Calculated properties

crystal; system; functional; remark; result
gaseous Co(dmp)3; dmp: 3-dimethylaminopropyl; ωB97M-V//PBE0-D3(BJ); a ground state's spin is unsure; triplet energy relative to the singlet state 0.9 kJ/mol
Cu2O(100) with 5.6 bridging OH per nm² (a model of copper's native oxide); "reaction [C6H6N]* + MoCl5 → Cl* + [C6H6N]MoCl4 at a full inhibitor layer of aniline (bound by aniline + OH* → C6H6N* + H2O; 4.2 per nm²), less one molecule per cell,, 1.43 nm² cell"; HSE06-D3(BJ)//r2SCAN+rVV10; "not checked against measurements; its electronic state is in doubt"; energy of the adsorbed products relative to the separated reactants -0.87 eV
gaseous Cd(OH); name: hydroxocadmium; r2SCAN-D4//ωB97X-D3(BJ); not checked against measurements; "vertical IE 8.50 eV; IE_ad 8.46 eV; EA_v 1.53 eV; AEA 1.65 eV; vertical detachment energy of the anion 1.76 eV"
In-Ga-Zn oxide (amorphous, 2:2:1 metal atomic ratio); "Ga atom (bonded to 4 O; 2.80 Å from the defect) at interstitial H (charge -1; as a hydroxyl; nearest metals In at 2.6 Å, In at 2.6 Å, In at 2.7 Å, Ga at 2.8 Å and In at 2.8 Å)"; HSE06 on r2SCAN geometries; "such values missed their lab check; a learned potential made the glass; it may ionize in a larger cell; metals trap two of the electrons, and in HSE06 such forms are almost never as stable as charge +1"; ⁷¹Ga NMR quadrupolar coupling parameter C_Q -14.6 MHz
a-InGaZnO₄ (cooling rate 270 K/ps); "O atom (bonded to 2 In and 1 Zn; 2.80 Å from the defect) at an O vacancy holding one H (charge -1; as H on metal; the missing O was bonded to 1 In, 1 Ga and 2 Zn; nearest metals Ga at 1.9 Å, Zn at 2.4 Å, Zn at 2.5 Å, In at 2.9 Å and Ga at 3.4 Å)"; LAK on r2SCAN geometries; "such values missed their lab check; a learned potential made the glass; it may ionize in a larger cell; metals trap two of the electrons, and in HSE06 such forms are almost never as stable as charge +1"; nuclear quadrupole coupling constant C_Q of ¹⁷O 5.11 MHz
elementary step MoOI₄* + * → MoOI₃* + I* on Mo(321); -; harmonic transition-state theory on r2SCAN+rVV10//rev-vdW-DF2; the same calculation in rev-vdW-DF2 missed its lab check on barriers; "log10 of the forward rate coefficient in s⁻¹ at 200 °C 7.3; log10 of the forward rate coefficient in s⁻¹ at 300 °C 8.2; log10 of the forward rate coefficient in s⁻¹ at 400 °C 8.8; log10 of the fraction of gas-phase collisions with the surface that lead to reaction at 300 °C 0.0"
non-polar orthorhombic (Pbcn) HfO2 with Y on 12.5% of the cation sites and Ta on 12.5% of the cation sites; stress-free, one quasi-random Hf24Y4Ta4O64 cell; r2SCAN+rVV10; -; "effective coordination number around Y 5.8; average first-shell bond length of Y 2.220 Å; effective coordination number around Hf 5.8; average first-shell bond length of Hf 2.081 Å; effective coordination number around Ta 5.6; average first-shell bond length of Ta 1.982 Å"
amorphous HfO2 with 6.7 OH per nm²; "reaction Hf(NEtMe)4 → HfC12H32N4(H)* (in which the surface's O-H bond parts, with what it took from the surface in brackets; Hf(NEtMe)4 = tetrakis(ethylmethylamido)hafnium) at a full inhibitor layer of bis(dimethylamino)dimethylsilane (bound by SiMe2(NMe2)2 + H* → SiC4H12N* + C2H7N; 1.7 per nm²), less one molecule per cell,, 1.19 nm² cell"; HSE06-D3(BJ)//r2SCAN+rVV10; "not checked against measurements; crowded by its periodic images; one patch of a glass that a learned potential made"; activation barrier from the adsorbed state 0.12 eV
In-Ga-Zn oxide (amorphous, 5:1:6 metal atomic ratio); "Zn atom (neighbours O at 1.92, 1.97 and 1.98 Å; nearest metal Zn at 2.87 Å; 1.93 Å from the defect) at an O vacancy (charge +1; the missing O was bonded to 1 In and 2 Zn; nearest metals Zn at 1.9 Å, Zn at 1.9 Å, In at 2.3 Å, Zn at 2.8 Å and Zn at 3.1 Å)"; LAK on r2SCAN geometries; "not checked against measurements; a learned potential made the glass; it may ionize in a larger cell; the isotropic part lacks core polarization; this form is never the stable one in HSE06"; "⁶⁷Zn isotropic hyperfine parameter A_iso 157 MHz; smallest-magnitude ⁶⁷Zn A-tensor principal component 147 MHz; principal ⁶⁷Zn HFCC (middle in magnitude) 150 MHz; largest-magnitude principal value of the ⁶⁷Zn hyperfine tensor 173 MHz"
substrate-free ZrO₂ film 6 cation layers thick, cut parallel to the (100) plane of the antipolar Pbca crystal; indices referred to a 10.1 × 5.3 × 5.1 Å cell, 1 O adsorbed as peroxide per 27 Å² surface cell on each side; r2SCAN on r2SCAN+rVV10 geometries; not checked against measurements; "specific surface energy (mean of both faces, relative to the crystal and free O2 at 0 K) 1.94 J/m²; relative energy ΔE taking the bulk m-phase (P21/c) and isolated O₂ at 0 K as zero 580.2 meV per cation; parent bulk phase energy with the monoclinic (P21/c) bulk set to zero 39.8 meV per cation; adsorption energy per O atom as peroxide, relative to the bare film and O₂ (negative if favorable) 0.105 eV; absolute vacuum-level difference between the two surfaces 0.00 eV"
the aqueous cleavage of the Si-N bond of Si(CH3)3-NHSiH3 (a cluster model of SiCN) by water (helped by H3PO4); 3 further explicit waters, etchant at 1 mol/L, direct path with no adduct; ωB97M-V/SMD//B3LYP-D4; this method missed its lab check; "Gibbs free energy of the reactant complex relative to the separated reactants at 25 °C 14.7 kJ/mol; ΔGTS vs. isolated reactants (Si–O formation + Si–N scission + H transfer, T = 25 °C) 47.9 kJ/mol; G(product complex) − G(separated reactants) at 25 °C -22.9 kJ/mol"
a parallel bilayer of InSe sliding from AbbA BccB to AbbA CaaC stacking; under a vertical pressure of 8 GPa, sites lettered from the bottom, anions in capitals; r2SCAN+rVV10; not checked against measurements; "C11 (2D, monolayer) 59.9 N/m; C12 (2D, monolayer) 17.5 N/m"